Simulation summary

We ran r²SCAN on MgSiF6 in R-3 and found that its ΔEf is -3.61 eV per atom.
We ran HSE06 on orthorhombic ordered Ga0.25Al0.75N in No. 31 and found that its ΔEf is -1.27 eV per atom.
We ran r2SCAN+rVV10 on monoclinic Ag2AsS2 in No. 7 and found that its ΔEf is -0.15 eV per atom.
We ran HSE06 on CdZnS2 in P-4m2 and found that its ΔEf is -0.86 eV per atom.
When BiO2 in C2/c is calculated with r2SCAN+U+rVV10, the ΔEf is -1.21 eV per atom.
When tetragonal ScTiN2 in No. 123 is calculated with r²SCAN, the ΔEf is -2.03 eV per atom.
When cubic ordered Ga0.75Al0.25P in No. 215 is calculated with r2SCAN+rVV10, the ΔEf is -0.56 eV per atom.
We ran HSEsol on orthorhombic GeAs4O12 in No. 60 and found that its ΔEf is -1.24 eV per atom.
We ran r²SCAN on tetragonal PrFeGe3 in No. 107 and found that its ΔEf is -0.40 eV per atom.
When orthorhombic SiAsSe in No. 52 is calculated with HSE06+D3, the ΔEf is -0.29 eV per atom.
When monoclinic Mn2Pd5Au5 in No. 12 is calculated with r²SCAN, the ΔEf is -0.29 eV per atom.
When alpha-CuVO3 is calculated with r²SCAN, the ΔEf is -1.86 eV per atom.
When orthorhombic RbAs in No. 19 is calculated with r²SCAN, the ΔEf is -0.57 eV per atom.
When monoclinic Sc6Co2H in No. 14 is calculated with r²SCAN, the ΔEf is -0.21 eV per atom.
We ran r2SCAN+rVV10 on monoclinic TlIn3S5 in No. 12 and found that its ΔEf is -0.75 eV per atom.
When orthorhombic Rb2CoCl5 in No. 62 is calculated with r2SCAN+U, the ΔEf is -1.51 eV per atom.
When Ta3Cu2 in I4/mmm is calculated with r²SCAN, the ΔEf is 0.03 eV per atom.
We ran r2SCAN+rVV10 on trigonal Mg2Ga2Se5 in No. 164 and found that its ΔEf is -1.04 eV per atom.
We ran HSE06 on Cd2GeO4 in Imma and found that its ΔEf is -1.31 eV per atom.
When hexagonal Re3Fe in No. 194 is calculated with r²SCAN, the ΔEf is 0.07 eV per atom.
We ran r²SCAN on HgGa2Se3 in C2/m and found that its ΔEf is -0.51 eV per atom.
When YScZn in Pnma is calculated with r2SCAN+rVV10, the ΔEf is -0.28 eV per atom.
When monoclinic Sc4TaN5 in No. 12 is calculated with r²SCAN, the ΔEf is -2.04 eV per atom.
We ran r²SCAN on orthorhombic Mg2Pd5Te in No. 55 and found that its ΔEf is -0.56 eV per atom.
We ran r²SCAN on tetragonal Ta8Fe in No. 139 and found that its ΔEf is 0.02 eV per atom.
When SrCa4O5 in C2/m is calculated with r²SCAN, the ΔEf is -3.16 eV per atom.
When monoclinic CdC2O4 (cadmium oxalate) in No. 14 is calculated with r2SCAN+rVV10, the ΔEf is -1.31 eV per atom.
When tetragonal NbSiO4 in No. 141 is calculated with r²SCAN, the ΔEf is -2.81 eV per atom.
We ran r²SCAN on rhombohedral GaGe2Sb in No. 160 and found that its ΔEf is -0.06 eV per atom.
When tetragonal Sc2VRh5B2 in No. 127 is calculated with r²SCAN, the ΔEf is -0.82 eV per atom.
We ran r²SCAN on tetragonal Ba2CdGa7 in No. 115 and found that its ΔEf is -0.48 eV per atom.
We ran r2SCAN+rVV10 on rhombohedral CaY3In4 in No. 166 and found that its ΔEf is -0.60 eV per atom.